orthorhombic Al2HgO4 in Pnnm
functional: r2SCAN
E_f: -2.48 eV per atom